Computed values

At the HISS level, near-interfacial V_O defect with one H atom added, a-Al2O3 on a-InGaZnO4 (6.6 Å from interface 2 on the amorphous InGaZnO4 side) (remark: one site in one model; includes a wider rearrangement of the stack; the passivant doesn't stay bonded at the defect; not checked against measurements) shows a binding energy (positive if bound) relative to a free H atom (charge +1 before and after) of 3.16 eV and a binding energy (positive if bound) relative to a free H atom (Fermi level at the CBM of amorphous InGaZnO4) of 2.45 eV.

At the HISS level, W_Ga with added H near the a-SiO2/a-InGaZnO4 interface (6.1 Å from interface 1 on the amorphous InGaZnO4 side) (remark: one site in one model; includes a wider rearrangement of the stack; not checked against measurements) shows a binding energy (positive if bound) relative to a free H atom (charge +2 before and after) of 2.36 eV and a binding energy (positive if bound) relative to a free H atom (Fermi level at the CBM of amorphous InGaZnO4) of 2.36 eV.